Calculated properties

[r2SCAN+D3(BJ)-ATM+SOC] Al2 C1 Nb3 [No. 213], Ga_{Al} defect, 1 of 8 replaced: substitutional energy = 0.0 eV
[SevenNet-0 (machine-learned potential)] Nb3 Si2 [No. 127], Rh_{Si} defect, 1 of 12 replaced: substitutional energy = 1.0 eV
[DFT (PBEsol)] Ba2 La1 Pd4 Sn3 [No. 21], Sr_{Ba} defect, 1 of 6 replaced: substitutional energy = 0.0 eV
[SevenNet-l3i5 (machine-learned potential)] C1 N2 O2 Yb2 [No. 164], B_{C} defect, 1 of 4 replaced: substitutional energy = 0.8 eV
[DFT (LDA)] C1 Ge7 [No. 25], Mn_{Ge} defect (site 1 of 5), 1 of 56 replaced (remark: doubtful: it includes the strain energy of another functional's geometry): substitutional energy = 1.7 eV
[hybrid DFT (HSE06)] Ag3 Cu1 [No. 129], Au_{Ag} defect (site 3 of 3), 1 of 24 replaced: substitutional energy = -0.3 eV
[PET-OMAD-S (machine-learned potential)] Pd13 Te3 [No. 227], Br_{Te} defect (site 2 of 2), 1 of 6 replaced: substitutional energy = 1.7 eV
[DFT (r2SCAN)] C2 Cr1 O6 Rb1 [No. 148], B_{C} defect, 1 of 8 replaced: substitutional energy = -1.6 eV
[hybrid DFT (HSE06)] CsCl-type RhAl, Ti_{Rh} defect, 1 of 16 replaced: substitutional energy = 2.7 eV
[DFT (r2SCAN)] La2 Mg1 Mn1 O6 [No. 148], Ca_{Mg} defect, 1 of 4 replaced (remark: doubtful): substitutional energy = 0.6 eV
[PET-OMat-S (machine-learned potential)] Cd1 Cu2 Ge1 S3 Te1 [No. 8], Mn_{Cu} defect, 1 of 8 replaced: substitutional energy = 0.1 eV
[hybrid DFT (HSE06)] Mo1 Ni1 Ru1 W1 [No. 25], Ti_{Mo} defect, 1 of 8 replaced: substitutional energy = -1.2 eV
[hybrid DFT (HSE06)] ordered ZnSe0.125Te0.875 [No. 25], Cu_{Zn} defect (site 5 of 6), 1 of 16 replaced (remark: doubtful: it includes the strain energy of another functional's geometry): substitutional energy = 1.5 eV
[TM] Ba2 In1 O6 Ru1 [No. 225], Hg_{In} defect, 1 of 4 replaced (remark: not the ground state; doubtful: it includes the strain energy of another functional's geometry): substitutional energy = 4.4 eV
[DFT (r2SCAN)] ZrTiTe4 [P2/m], Bi substituting for Te (next to 1 Ti and 2 Zr), 1 in 16 (remark: doubtful: it includes the strain energy of another functional's geometry): substitutional energy = 1.6 eV
[r2SCAN+rVV10] Ge3 Ni5 Pt3 Si5 [No. 8], Ru_{Ni} defect (next to 3 Ge, 3 Ni, 1 Pt and 3 Si), 1 of 10 replaced (remark: doubtful: it includes the strain energy of another functional's geometry): substitutional energy = -0.3 eV
[MACE-MPA-0 (machine-learned potential)] Cl3 N1 Y2 [No. 60], O_{Cl} defect (3-fold site), 1 of 12 replaced: substitutional energy = -0.5 eV
[PET-OMat-S (machine-learned potential)] Ge2 La1 Pd1 Zn1 [No. 119], Ga_{Zn} defect, 1 of 5 replaced: substitutional energy = 0.2 eV
[OFR2] Ni1 Si2 [No. 225], Ti_{Si} defect, 1 of 16 replaced: substitutional energy = -0.5 eV
[DFT (PBEsol)] Au3 In1 Mg2 Y3 [No. 8], Ga_{Au} defect (next to 2 In, 4 Mg and 3 Y), 1 of 9 replaced: substitutional energy = 0.7 eV
[hybrid DFT (HSE06)] Ge1 Rh2 Si1 Sr1 [No. 107], Pb_{Ge} defect, 1 of 5 replaced: substitutional energy = 1.3 eV
[WC] Cd3 Mg1 O6 Zn2 [No. 6], Fe_{Zn} defect (site 1 of 2), 1 of 4 replaced (remark: doubtful: it includes the strain energy of another functional's geometry): substitutional energy = 0.8 eV
[PET-OMat-S (machine-learned potential)] Hf4 Pd3 Rh1 [No. 6], Zn_{Pd} defect (site 2 of 3), 1 of 12 replaced: substitutional energy = 1.2 eV
[PET-OMat-S+D3(BJ) (machine-learned potential)] Cd4 S5 Se1 Zn2 [No. 156], Au_{Cd} defect (site 1 of 4), 1 of 12 replaced: substitutional energy = 1.8 eV
[hybrid DFT (HSE06)] Mo1 Ta7 [No. 47], Ta-site vanadium (site 4 of 5), 1 of 28 replaced: substitutional energy = 0.3 eV
[hybrid DFT (HSE06)] C1 In2 La6 O1 [No. 225], Cl_{C} defect, 1 of 4 replaced (remark: doubtful): substitutional energy = -1.9 eV
[r2SCAN+SOC] Ag4 Sr1 Zn1 [No. 156], Y_{Sr} defect, 1 of 9 replaced: substitutional energy = 0.3 eV
[r2SCAN+rVV10] Nb2 S8 Ta1 W1 [No. 25], P_{S} defect (next to 1 Nb and 2 Ta), 1 of 16 replaced: substitutional energy = 2.3 eV
[DFT (PBEsol)] Mg2 O4 Si1 [No. 164], Sb_{Si} defect, 1 of 6 replaced: substitutional energy = 6.6 eV
[MACE-MPA-0+D3(BJ) (machine-learned potential)] Mg3Zn5Se4Te4 [Pm], Br substituting for Te (site 3 of 4), 1 in 8: substitutional energy = -0.6 eV
[PET-OMat-S (machine-learned potential)] C1 Cr1 Ga1 Ta1 [No. 164], Se_{C} defect (next to 6 Cr), 1 of 8 replaced: substitutional energy = 2.2 eV
[DFT (r2SCAN)] Ag1 O3 Te1 [No. 11], Cd_{Ag} defect (6-fold site), 1 of 8 replaced: substitutional energy = -0.8 eV